| compound | case | method | force pulling the TiH back (at 8.8 fs) [eV/Å] | force pulling the TiH back (at 18.97 fs) [eV/Å] | force pulling the TiH back (at 29.24 fs) [eV/Å] | force pulling the TiH back (at 42.74 fs) [eV/Å] | force pulling the TiH back (at 59.24 fs) [eV/Å] | force pulling the TiH back (at 78.74 fs) [eV/Å] |
|---|---|---|---|---|---|---|---|---|
| TiN (100) (bare starting surface, added hydrogen coverage 5.6 nm⁻²) | recoil ejection of TiH from the surface, kick along the outward normal to the group TiH as a whole, which has 4 Ti-N and 1 Ti-H bonds to the surface and whose Ti lies 2.19 Å below the highest atom, 0.71 nm² cell at 0 K, one trajectory after a recoil of 8.847 eV | r2SCAN molecular dynamics | 2.73 | 3.48 | 3.51 | 2.88 | 1.45 | 0.89 |